- V4As3 on InGaP2(110): r2SCAN meta-GGA interfacial energy 1.00 J m-2
- GaAs(001) contacted by ScSn2: r2SCAN meta-GGA interfacial energy -0.08 J m-2
- 3C-SiC(110) contacted by ReO3: r2SCAN meta-GGA interfacial energy -2.18 J m-2
- 4H-SiC(000-1) contacted by CuGa2: r2SCAN meta-GGA interfacial energy 1.03 J m-2
- SiGe(001) contacted by PdSn4: r2SCAN meta-GGA interfacial energy 0.57 J m-2
- In2AsP(110) contacted by ScRu: r2SCAN meta-GGA interfacial energy -0.62 J m-2
- Pd2Si on InAlP2(110): r2SCAN meta-GGA interfacial energy 0.92 J m-2
- Si(001) contacted by PtSi, with W segregated at the interface: r2SCAN meta-GGA interfacial energy 1.00 J m-2
- AlN(0001) contacted by ScNiSi: r2SCAN meta-GGA interfacial energy 1.85 J m-2
- NiGa on InGaP2(110): r2SCAN meta-GGA interfacial energy 0.83 J m-2
- AlN(0001) contacted by HfAl3: r2SCAN meta-GGA interfacial energy 1.75 J m-2
- InGaAs2(110) contacted by Rh: r2SCAN meta-GGA interfacial energy -0.14 J m-2